First-principles data

- CsGaS2-mC16 in C2/c: r2SCAN meta-GGA bulk elastic modulus 16 GPa
- La2Rh2In in P4/mbm: r²SCAN+rVV10 ρ_calc 8.64 g/cc, energy relative to competing phases 34 meV atom⁻¹, cohesive energy (E_coh) 5.32 eV/atom, DOS at E_F 0.57 per eV per atom
- monoclinic AgInMo2O8 in C2: DD-r²SCANH with spin-orbit coupling offset of the lowest direct gap above the band gap computed with DD-r²SCANH 0.04 eV
- Ca3Ni4Ga4 in I-43m: r2SCAN meta-GGA volume 17.9 Å3/atom
- orthorhombic Y4Se3S in Cmmm: r2SCAN meta-GGA net magnetic moment μ 0.00 μ_B/atom
- tetragonal GdCuSb2 in P4/nmm: r2SCAN meta-GGA bulk elastic modulus 74 GPa
- tetragonal MgCdSi2P4(110) slab in I-4: r2SCAN meta-GGA electron affinity at the semilocal level 3.96 eV, semilocal IP 5.68 eV
- Zr2TaB6 in P6/mmm: r2SCAN meta-GGA net magnetic moment μ 0.00 μ_B/atom
- rhombohedral Tl2Mg3Cl8 in R-3m: r²SCAN+rVV10 ρ_calc 3.66 g/cc, energy relative to competing phases 43 meV atom⁻¹, cohesive energy (E_coh) 3.48 eV/atom
- Y2MoO6 in C2/c: r²SCAN+U net magnetic moment μ 0.00 μ_B/atom
- tetragonal ScZrN2(110) slab in P4/mmm: r2SCAN meta-GGA DFT-r2SCAN CO adsorption energy -0.65 eV
- tetragonal CuCd2InS4 in I-42m: HSE06 hybrid DFT calculated smallest direct gap 1.47 eV, calculated E_gap with SO coupling 1.46 eV
- CuIn5S8 in F-43m: r²SCAN+rVV10 volume 21.8 Å3/atom
- orthorhombic NaTe in Pbcn: r²SCAN+rVV10 net magnetic moment μ 0.00 μ_B/atom
- tetragonal LaIrAs in I41md: r2SCAN meta-GGA net magnetic moment μ 0.00 μ_B/atom
- SrPt5Si2 in Immm: r2SCAN meta-GGA formation enthalpy -0.87 eV/atom
- monoclinic Sr7MgNb16O32 in Cm: r²SCANh volume 13.1 Å3/atom
- Y7Rh3 in P63mc, (10-10) surface: r2SCAN meta-GGA (remark: on (10−10), next to Rh and Y) adsorption energy ΔE_ads of H2 dissociated into neighboring fragments, calculated with r2SCAN -1.52 eV
- monoclinic Cd31MnO16Te16 in C2: r2SCAN meta-GGA (remark: the magnetic order is undecided) max. atomic moment 3.87 μB, magnetisation μ_0M 0.04 T, energetic preference for ferromagnetism over the lowest-lying alternative ordering 0.0 meV per magnetic atom
- tetragonal Fe3Ni4Al in I4/mmm: r2SCAN meta-GGA rigidity modulus 85 GPa, tensile modulus 220 GPa
- rhombohedral Ti3WC4(01-18) slab in R-3m: r2SCAN meta-GGA surface energy 1.60 J/m^2
- triclinic Hf3ZrO8(111) slab in P-1: r2SCAN meta-GGA surface energy 1.47 J/m^2
- Ni3Ir in Pnma, (010) surface: RPBE adsorption energy of atomic hydrogen at the GGA-RPBE level -0.48 eV, adsorption energy of atomic sulfur at the GGA-RPBE level -1.85 eV, DFT-RPBE ΔΔE_ads(H − S) 1.37 eV
- triclinic Ti2ON2 in P1, Pd-for-Ti substitution (Pd(Ti)): the study of a defect (r²SCAN, against HSE06's band edges) ΔH_f of the defect at E_F = E_VBM + E_g/2 in its most favorable growth limit 2.89 eV
- tetragonal CuNiMnO4 in P4322: r²SCAN+U volume 10.1 Å3/atom
- Te2SO7 in Pmn21: r²SCAN+D3 calculated monolayer E_g,dir − E_g 0.20 eV, ionisation energy of a free-standing layer 8.56 eV, vacuum level difference across the freestanding monolayer 0.00 eV, calculated ΔE_g (free-standing 1L − bulk) -0.05 eV, net magnetic moment per unit area of a freestanding monolayer 0 μB per nm²
- cubic AuF in Fm-3m: r2SCAN meta-GGA ρ_calc 11.61 g/cc, cohesive energy (E_coh) 2.40 eV/atom, DOS at E_F 0.842 per eV per atom
- double perovskite Ca3TeO6: r2SCAN meta-GGA rigidity modulus 69 GPa, tensile modulus 175 GPa
- cubic Ga26SnN27 in Fm-3m: r²SCANh calculated E_gap 0.00 eV
- tetragonal Mg8Sn in I4/mmm: r2SCAN meta-GGA bulk elastic modulus 42 GPa
- Sr8ZnMn3Ge8O4S24 in I-4: r2SCAN meta-GGA (remark: the magnetic order is undecided) net magnetic moment μ 0.10 μ_B/atom
- hexagonal CaLa3AlS7(20-21) slab in P63: r2SCAN meta-GGA surface energy 0.68 J/m^2